formula & space group & system & method & remark & result \\
\hline
wurtzite AlN with La on 8.33% of the cation sites & - & (0001) film at +3% biaxial strain, one quasi-random Al44La4N48 cell, uniform polarization reversal through the layered hexagonal structure & LDA & not checked against measurements & activation barrier for ferroelectric switching 230.4 meV per formula unit; energy of the switched state referenced to the as-built state, dopants staying on the same sites 0.9 meV per formula unit; half the switched polarization along c 112.8 μC cm⁻² \\
clean W(110) & - & reaction AcOH → C2H3O2* + H* (by C-H scission; AcOH = acetic acid), in-plane cell area 1.13 nm² & r²SCAN+rVV10 & this method missed its lab check on barriers; the adsorbed molecule has a nearly broken bond & activation barrier relative to the adsorbed state 0.83 eV \\
W5Si3 & I4/mcm & Si on W's site, the 4b W site & r²SCAN + defect scattering theory & not checked against measurements; spin-orbit coupling would change it & Δρ0,avg/c in the dilute limit 31.6 μΩ cm per at.%; specific residual resistivity along the a axis (dilute limit) 27.9 μΩ cm per at.%; residual resistivity increase per at.% of defects along [001], dilute limit 39.0 μΩ cm per at.% \\
thermal ALD of Al3Ti on Al-terminated Al3Ti(110) using Ti(CH3CH(CH3)O)4 followed by Al(C2H5)3 & - & doses: 10 Pa for 2 s then 100 Pa for 10 s, with 5 s purges & a mean-field microkinetic model on r²SCAN+rVV10//rev-vdW-DF2 (worse than guessing on published processes) & this model missed its lab check; the model has no sink for the precursor's carbon, so any that stays limits growth; saturation is unsure, as dense layers rebuild the surface; no growth of Al3Ti, with solid C favoured; that may be false, as this functional puts deposition too far uphill; the co-reactant alone keeps depositing its own metal; not yet steady & net Al loading per cycle at T = 400 °C 0.028 atoms/nm²; net Ti loading per cycle at T = 400 °C 0.00 atoms/nm² \\